Simulation summary

YInS₂ (R3m, no. 160) | r2SCAN+rVV10 | ΔE(VB1–VB2): 1.33 eV
LiCaMnF₆ (C2/c, no. 15) | r2SCAN+U | saturation magnetization: 0.42 T
ScCoSb (F4̄3m, no. 216) | r2SCAN meta-GGA | E_f: -0.62 eV atom⁻¹
Mg₇Pd₂In₂ (Immm, no. 71) | r2SCAN meta-GGA | resistivity–mean free path product along the worst axis: 16.6 ×10⁻¹⁶ Ω m²
RbKLi2Se2 (P4mm) | r2SCAN+rVV10 | E_f: -1.40 eV atom⁻¹
TaNi₆Zn (P6̄m2, no. 187) | r2SCAN meta-GGA | interband contribution to ε2 at 3 eV: 19 | interband contribution to ε2 at 5 eV: 8.4
Rb₂TeO₄ (Ama2, no. 40) | HSE06 hybrid DFT | calculated band gap Eg: 4.69 eV
Ba₄N₂ICl (R3̄m, no. 166) | r2SCAN+rVV10 | number of 3p electrons per chlorine atom in filled states: 5.7 | centroid of the occupied Cl 3p PDOS (E_VBM = 0): -4.83 eV
MnCmTeO₆ (C2/c, no. 15) | r2SCAN+U | largest sphere-integrated spin magnetic moment: 6.43 μB | energy of the lowest competing magnetic order relative to the lowest altermagnetic order: -2.2 meV per magnetic atom
BaScHO₂ (P3₂21, no. 154) | r2SCAN + SOC | spin-splitting energy ΔE (VB): 0.00 meV | spin-splitting energy ΔE (CB): 0.00 meV
BiCuS (Pnma) | r2SCAN meta-GGA | shortest Cu–S bond length: 2.26 angstrom | shortest Bi–S bond length: 2.64 angstrom
Ag2PuBr6 (P21/c) | r2SCAN+rVV10 | m*h,b: 1.6 m_e | hole effective mass at 17° from [101̄]: 1.7 m_e | valence-band hole effective mass at an angle of 21° to the reciprocal axis c*: 9.1 m_e